Simulation summary

Experiment gives CuF2 (P21/c) a density of 4.85 g/cm³. When monoclinic cupric fluoride (P21/c, #14) is calculated with DFT (r2SCAN), the shear modulus G is 30.5 GPa, the E is 81.7 GPa, the Poisson ratio is 0.34, the ρ_calc is 4.90 g/cm^3, the inverse volume compressibility is 80.2 GPa and the A^U is 2.5.
When triclinic LaCaBaSbO6 (P-1, #2) is calculated with DFT (r2SCAN), the shear modulus G is 47.1 GPa, the E is 126 GPa, the Poisson ratio is 0.34, the ρ_calc is 5.82 g/cm^3, the inverse volume compressibility is 127 GPa and the A^U is 0.86.
When orthorhombic ZrCs2Se3 (Cmcm, #63) is calculated with r2SCAN+rVV10, the shear modulus G is 9.6 GPa, the E is 25.4 GPa, the Poisson ratio is 0.32, the ρ_calc is 4.47 g/cm^3, the inverse volume compressibility is 22.6 GPa and the A^U is 1.5.
We ran DFT (r2SCAN) on hexagonal Cu2Sr2SbAs (P-6m2, #187) and found that its shear modulus G is 39.8 GPa, its E is 97.1 GPa, its Poisson ratio is 0.22, its ρ_calc is 5.69 g/cm^3, its inverse volume compressibility is 55.9 GPa and its A^U is 0.28.
We ran DFT (r2SCAN) on MnCu4 (I4/m) and found that its shear modulus G is 58.3 GPa, its E is 154 GPa, its Poisson ratio is 0.32, its ρ_calc is 8.53 g/cm^3, its inverse volume compressibility is 143 GPa and its A^U is 2.1.
When tetragonal AgZrHf (I4mm, #107) is calculated with DFT (r2SCAN), the shear modulus G is 50.1 GPa, the E is 131 GPa, the Poisson ratio is 0.31, the ρ_calc is 10 g/cm^3, the inverse volume compressibility is 114 GPa and the A^U is 0.77.
When monoclinic RuGdSr2O6 (P21/c, #14) is calculated with DFT (r2SCAN), the shear modulus G is 67.5 GPa, the E is 175 GPa, the Poisson ratio is 0.30, the ρ_calc is 6.32 g/cm^3, the inverse volume compressibility is 146 GPa and the A^U is 0.37.
When tetragonal Zn2Rh4CoHf (P4/mmm, #123) is calculated with DFT (r2SCAN), the shear modulus G is 79.0 GPa, the E is 210 GPa, the Poisson ratio is 0.33, the ρ_calc is 11.5 g/cm^3, the inverse volume compressibility is 203 GPa and the A^U is 0.74.
When cubic Mg24Tb5 (I-43m, #217) is calculated with DFT (r2SCAN), the shear modulus G is 23.6 GPa, the E is 59.5 GPa, the Poisson ratio is 0.26, the ρ_calc is 3.21 g/cm^3, the inverse volume compressibility is 41.4 GPa and the A^U is 0.20.
When cubic Cr4InMnSe8 (F-43m, #216) is calculated with DFT (r2SCAN), the shear modulus G is 23.1 GPa, the E is 62.3 GPa, the Poisson ratio is 0.35, the ρ_calc is 5.32 g/cm^3, the inverse volume compressibility is 68.7 GPa and the A^U is 1.3.
We ran DFT (r2SCAN) on monoclinic cesium trivanadate (P21/m, #11) and found that its shear modulus G is 16.8 GPa, its E is 42.8 GPa, its Poisson ratio is 0.28, its ρ_calc is 3.89 g/cm^3, its inverse volume compressibility is 28.9 GPa and its A^U is 4.0.
When triclinic C16H18S2 (P-1, #2) is calculated with r2SCAN+rVV10, the shear modulus G is 5.8 GPa, the E is 15.0 GPa, the Poisson ratio is 0.29, the ρ_calc is 1.37 g/cm^3, the inverse volume compressibility is 10.9 GPa and the A^U is 2.5.